Calculated properties

RbVO2(SeO4)·3H2O in P21, (100) surface, ending in H over O and O
functional: r²SCAN
surface energy per unit area: 0.3 J m⁻²

ScCoSi2 (scandium cobalt silicide) in #63, (021) surface, top layer Sc, then Si
functional: r²SCAN
surface energy per unit area: 1.4 J m⁻²

SrCaCuP2O8(001) surface in #2, top layer Sr, then 2 O
functional: r²SCAN
surface energy per unit area: 0.7 J m⁻²

HgBeTe2 (mercury beryllium telluride) in #122, (110) surface, top layer Te, then HgBe
functional: r2SCAN+rVV10
surface energy per unit area: 0.4 J m⁻²

Ru7IrO16 (ruthenium iridium oxide) in #71, (011) surface, top layer a half-occupied layer of RuO2, then O, Ru, O, RuO2, O, Ru, O and IrO2
functional: r²SCAN
surface energy per unit area: 2.0 J m⁻²

CuNi9O10 (copper nickel oxide) in #2, (2-21) surface, top layer CuNi9O10, then CuNi9O10
functional: r2SCAN+U
surface energy per unit area: 1.1 J m⁻²

MnAlF5 in Cmcm, (001) surface, ending in half a plane of Mn over 2 F
functional: r2SCAN+U
surface energy per unit area: 0.7 J m⁻²

LaNiSb2 (lanthanum nickel antimonide) in #129, (001) surface, top layer a half-occupied layer of Sb, then La
functional: r²SCAN
surface energy per unit area: 0.8 J m⁻²

intermetallic ScTi2Sn(010) surface in #63, top layer Sc, then Sn
functional: r²SCAN
surface energy per unit area: 0.8 J m⁻²

scheelite-type ScLiF4(101) surface, top layer F, then F, Li and F
functional: r²SCAN
surface energy per unit area: 0.8 J m⁻²

Li8PtO6 (lithium platinum oxide) in #148, (0001) surface, top layer 3 Li, then 3 O
functional: r²SCAN
surface energy per unit area: 0.5 J m⁻²

Mg4P6N12Se(100) surface in #217, top layer a half-occupied layer of P, then 2 Mg
functional: r²SCAN
surface energy per unit area: 2.0 J m⁻²

Sn2IF3(172) surface in #63, top layer Sn2IF3, then Sn2IF3
functional: r²SCAN
surface energy per unit area: 0.2 J m⁻²

Th2Tl in I4/mcm, (101) surface, ending in Th over Tl
functional: r²SCAN
surface energy per unit area: 1.1 J m⁻²

stannite-type SnZnCu2Se4(101) surface, top layer a half-occupied layer of Zn, then Se
functional: r²SCAN
surface energy per unit area: 0.5 J m⁻²

Sc2Te3 (scandium telluride) in #70, (010) surface, top layer Sc2Te3, then Sc2Te3
functional: r2SCAN+rVV10
surface energy per unit area: 0.5 J m⁻²